Calculated properties

r²SCAN predicts that an In atom (bonded to 6 O at 2.07 to 2.27 Å) in amorphous In2O3 (a-In2O3) (quenched sample no. 7, free of defects) (remark: such values missed their lab check, which had only other elements; a learned potential made the glass) has a ¹¹⁵In NQCC (C_Q) of 92 MHz and a η (EFG) of 0.63.

r²SCAN gives an In atom (bonded to 6 O at 2.08 to 2.27 Å) in a-In–Ga–Zn–O with cation ratio In:Ga:Zn = 4:1:1 (quenched sample no. 6, free of defects) (remark: such values missed their lab check, which had only other elements; a learned potential made the glass) a ¹¹⁵In NQCC (C_Q) of -124 MHz and a η (EFG) of 0.57.

r²SCAN predicts that an In atom (bonded to 5 O at 2.07 to 2.24 Å) in amorphous indium-zinc oxide (5:1 In:Zn) (quenched sample no. 6, free of defects) (remark: such values missed their lab check, which had only other elements; a learned potential made the glass) has a ¹¹⁵In NQCC (C_Q) of 322 MHz and a η (EFG) of 0.66.

LAK on r2SCAN geometries predicts that an In atom (bonded to 5 O; 4.00 Å from the defect) at an O vacancy with one H 2.5 Å away (charge -1; as H on metal; the missing O was bonded to 3 In; the metals nearest to the vacant site are In at 1.9 Å, In at 2.2 Å, In at 2.4 Å, In at 2.5 Å and Ga at 3.6 Å) in a-In–Ga–Zn–O with cation ratio In:Ga:Zn = 5:1:6 (remark: such values missed their lab check, which had only other elements; a learned potential made the glass; it may ionize in a larger cell; metals trap two of the electrons, and in HSE06 such forms are almost never as stable as charge +1; includes a lasting rearrangement of the glass) has a ¹¹⁵In NQCC (C_Q) of -173 MHz.

HSE06 on r2SCAN geometries gives an In atom (bonded to 5 O at 2.04 to 2.33 Å) in amorphous indium-zinc oxide (2:1 In:Zn) (quenched sample no. 3, free of defects) (remark: such values missed their lab check, which had only other elements; a learned potential made the glass) a ¹¹⁵In NQCC (C_Q) of -252 MHz.

r²SCAN predicts that an In atom (bonded to 6 O; 3.67 Å from the defect) at an O vacancy with one H 2.7 Å away (charge -1; as H on metal; the missing O was bonded to 4 In; the metals nearest to the vacant site are In at 1.9 Å, In at 2.3 Å, In at 2.6 Å, In at 2.7 Å and In at 2.8 Å) in a-In–Ga–Zn–O with cation ratio In:Ga:Zn = 3:1:1 (remark: such values missed their lab check, which had only other elements; a learned potential made the glass; it may ionize in a larger cell; metals trap two of the electrons, and in HSE06 such forms are almost never as stable as charge +1) has a ¹¹⁵In NQCC (C_Q) of -213 MHz and a η (EFG) of 0.46.

r²SCAN gives an In atom (bonded to 6 O; 2.56 Å from the defect) at interstitial H (charge -1; as a hydroxyl; nearest metals Zn at 2.3 Å, Zn at 2.5 Å, In at 2.6 Å, In at 2.6 Å and In at 2.8 Å) in amorphous indium-zinc oxide (1:2 In:Zn) (remark: such values missed their lab check, which had only other elements; a learned potential made the glass; it may ionize in a larger cell; metals trap two of the electrons, and in HSE06 such forms are almost never as stable as charge +1; includes a lasting rearrangement of the glass) a ¹¹⁵In NQCC (C_Q) of 65 MHz and a η (EFG) of 0.89.

LAK on r2SCAN geometries gives an In atom (bonded to 5 O; to 6 O without the defect; 3.32 Å from the defect) at interstitial H (charge -1; as H on metal; nearest metals In at 1.7 Å, In at 2.7 Å, In at 2.9 Å, In at 3.3 Å and In at 3.4 Å) in amorphous In-Ga oxide (In:Ga = 2:1) (remark: such values missed their lab check, which had only other elements; a learned potential made the glass; usually not the lowest form at this charge; includes a lasting rearrangement of the glass) a ¹¹⁵In NQCC (C_Q) of 311 MHz.

LAK on r2SCAN geometries gives an In atom (bonded to 5 O; 3.38 Å from the defect) at an O vacancy with one H 2.7 Å away (charge -1; as H on metal; the missing O was bonded to 4 Zn; the metals nearest to the vacant site are Zn at 1.6 Å, Zn at 1.7 Å, Zn at 1.7 Å, Zn at 2.8 Å and Zn at 3.1 Å) in amorphous indium-zinc oxide (1:5 In:Zn) (remark: such values missed their lab check, which had only other elements; a learned potential made the glass; metals trap two of the electrons, and in HSE06 such forms are almost never as stable as charge +1) a ¹¹⁵In NQCC (C_Q) of 362 MHz.

HSE06 on r2SCAN geometries predicts that an In atom (bonded to 5 O; 3.29 Å from the defect) at an O vacancy holding two H (charge +2; as one H on metal and a hydroxyl; the missing O was bonded to 3 Ga; nearest metals Ga at 1.9 Å, Ga at 2.0 Å, Ga at 2.4 Å, In at 3.3 Å and Ga at 3.3 Å) in amorphous indium-gallium oxide (1:1 In:Ga) (remark: such values missed their lab check, which had only other elements; a learned potential made the glass) has a ¹¹⁵In NQCC (C_Q) of 229 MHz.

HSE06 on r2SCAN geometries predicts that an In atom (bonded to 5 O; 3.21 Å from the defect) at interstitial H (charge -1; as H on metal; nearest metals In at 1.8 Å, In at 1.9 Å, In at 2.9 Å, In at 3.2 Å and In at 3.3 Å) in amorphous indium-gallium oxide (3:1 In:Ga) (remark: such values missed their lab check, which had only other elements; a learned potential made the glass; usually not the lowest form at this charge) has a ¹¹⁵In NQCC (C_Q) of 268 MHz.

r²SCAN gives an In atom (bonded to 5 O and 1 H; to 5 O without the defect; 2.08 Å from the defect) at interstitial H (charge -1; as H on metal; nearest metals In at 1.8 Å, In at 2.1 Å, In at 2.8 Å, Ga at 3.1 Å and In at 3.2 Å) in amorphous In-Ga-Zn oxide (In:Ga:Zn = 2:1:1) (remark: such values missed their lab check, which had only other elements; a learned potential made the glass; usually not the lowest form at this charge) a ¹¹⁵In NQCC (C_Q) of -128 MHz and a η (EFG) of 0.40.

LAK on r2SCAN geometries predicts that an In atom (bonded to 6 O; 3.69 Å from the defect) at an O vacancy (charge +2; the missing O was bonded to 1 In, 2 Ga and 1 Zn; nearest metals Ga at 1.9 Å, Zn at 2.2 Å, In at 2.3 Å, Ga at 2.4 Å and Ga at 3.5 Å) in amorphous In-Ga-Zn oxide (In:Ga:Zn = 1:4:1) (remark: such values missed their lab check, which had only other elements; a learned potential made the glass; includes a lasting rearrangement of the glass; the sign means little, as η is near 1) has a ¹¹⁵In NQCC (C_Q) of 227 MHz.

LAK on r2SCAN geometries predicts that an In atom (bonded to 5 O; 2.89 Å from the defect) at an O vacancy (charge +2; the missing O was bonded to 2 In, 1 Ga and 1 Zn; nearest metals In at 2.3 Å, Zn at 2.3 Å, In at 2.9 Å, Ga at 2.9 Å and Ga at 3.4 Å) in a-In–Ga–Zn–O with cation ratio In:Ga:Zn = 2:3:1 (remark: such values missed their lab check, which had only other elements; a learned potential made the glass) has a ¹¹⁵In NQCC (C_Q) of 188 MHz.

r²SCAN gives an In atom (bonded to 6 O at 2.11 to 2.47 Å) in amorphous indium-gallium oxide (1:2 In:Ga) (quenched sample no. 5, free of defects) (remark: such values missed their lab check, which had only other elements; a learned potential made the glass) a ¹¹⁵In NQCC (C_Q) of 282 MHz and a η (EFG) of 0.27.

HSE06 on r2SCAN geometries predicts that an In atom (bonded to 6 O; 3.59 Å from the defect) at interstitial H (charge -1; as a hydroxyl; nearest metals Zn at 2.4 Å, Zn at 2.4 Å, Zn at 2.5 Å, Zn at 2.8 Å and In at 2.9 Å) in amorphous In-Ga-Zn oxide (In:Ga:Zn = 1:1:2) (remark: such values missed their lab check, which had only other elements; a learned potential made the glass; it may ionize in a larger cell; metals trap two of the electrons, and in HSE06 such forms are almost never as stable as charge +1; includes a lasting rearrangement of the glass) has a ¹¹⁵In NQCC (C_Q) of 137 MHz.

HSE06 on r2SCAN geometries gives an In atom (with a share of the trapped electrons; neighbours O at 2.13, 2.18 and 2.29 Å; nearest metal Zn at 2.63 Å; 2.85 Å from the defect) at interstitial H (charge -1; as a hydroxyl; nearest metals Ga at 2.3 Å, Zn at 2.4 Å, In at 2.7 Å, Zn at 2.8 Å and In at 2.9 Å) in amorphous In-Ga-Zn oxide (In:Ga:Zn = 5:1:3) (remark: such values missed their lab check, which had only other elements; a learned potential made the glass; it may ionize in a larger cell; metals trap two of the electrons, and in HSE06 such forms are almost never as stable as charge +1; includes a lasting rearrangement of the glass) a ¹¹⁵In NQCC (C_Q) of 188 MHz and a η (EFG) of 0.83.

r²SCAN predicts that an In atom (bonded to 6 O; 3.58 Å from the defect) at interstitial H (charge +1; as a hydroxyl; nearest metals Ga at 2.3 Å, Ga at 2.6 Å, In at 2.8 Å, Zn at 2.9 Å and In at 3.0 Å) in a-InGaZnO4 model prepared by cooling at 3 K/ps (remark: such values missed their lab check, which had only other elements; a learned potential made the glass; includes a lasting rearrangement of the glass) has a ¹¹⁵In NQCC (C_Q) of 129 MHz and a η (EFG) of 0.60.

HSE06 on r2SCAN geometries gives an In atom (bonded to 5 O; to 6 O without the defect; 2.41 Å from the defect) at an O vacancy (charge +2; the missing O was bonded to 2 In and 1 Ga; nearest metals Ga at 2.4 Å, In at 2.4 Å, In at 2.4 Å, Zn at 3.0 Å and In at 3.6 Å) in a-In–Ga–Zn–O with cation ratio In:Ga:Zn = 1:2:1 (remark: such values missed their lab check, which had only other elements; a learned potential made the glass) a ¹¹⁵In NQCC (C_Q) of 102 MHz.

LAK on r2SCAN geometries predicts that an In atom (with a share of the trapped electrons; neighbours O at 2.10, 2.16, 2.25 and 2.35 Å; nearest metal In at 2.94 Å; 1.9 Å from the defect) at an O vacancy with one H 2.4 Å away (charge -1; as H on metal; the missing O was bonded to 1 In, 1 Ga and 2 Zn; the metals nearest to the vacant site are In at 1.7 Å, In at 1.9 Å, Ga at 2.5 Å, In at 2.5 Å and In at 3.4 Å) in amorphous In-Ga-Zn oxide (In:Ga:Zn = 3:2:1) (remark: such values missed their lab check, which had only other elements; a learned potential made the glass; it may ionize in a larger cell; metals trap two of the electrons, and in HSE06 such forms are almost never as stable as charge +1; the sign means little, as η is near 1) has a ¹¹⁵In NQCC (C_Q) of -227 MHz and a η (EFG) of 0.88.

r²SCAN gives an In atom (bonded to 5 O at 2.08 to 2.15 Å) in a-In–Ga–Zn–O with cation ratio In:Ga:Zn = 10:1:1 (quenched sample no. 5, free of defects) (remark: such values missed their lab check, which had only other elements; a learned potential made the glass) a ¹¹⁵In NQCC (C_Q) of 157 MHz and a η (EFG) of 0.53.

HSE06 on r2SCAN geometries gives an In atom (neighbours O at 2.08, 2.09, 2.17, 2.26, 2.28 and 2.28 Å; nearest metal Zn at 3.01 Å; 2.67 Å from the defect) at interstitial H (charge +1; as a hydroxyl; nearest metals Zn at 2.4 Å, Zn at 2.5 Å, In at 2.6 Å, In at 2.7 Å and In at 2.7 Å) in amorphous indium-zinc oxide (1:3 In:Zn) (remark: such values missed their lab check, which had only other elements; a learned potential made the glass) a ¹¹⁵In NQCC (C_Q) of -239 MHz and a η (EFG) of 0.29.

LAK on r2SCAN geometries predicts that an In atom (bonded to 5 O; 3.74 Å from the defect) at interstitial H (charge -1; as H on metal; nearest metals Zn at 1.6 Å, In at 1.9 Å, Ga at 3.4 Å, Zn at 3.5 Å and Zn at 3.5 Å) in a-In–Ga–Zn–O with cation ratio In:Ga:Zn = 2:1:2 (remark: such values missed their lab check, which had only other elements; a learned potential made the glass; usually not the lowest form at this charge) has a ¹¹⁵In NQCC (C_Q) of 119 MHz.

r²SCAN gives an In atom (bonded to 6 O at 2.06 to 2.54 Å) in a-In–Ga–Zn–O with cation ratio In:Ga:Zn = 2:1:3 (quenched sample no. 3, free of defects) (remark: such values missed their lab check, which had only other elements; a learned potential made the glass) a ¹¹⁵In NQCC (C_Q) of 349 MHz and a η (EFG) of 0.47.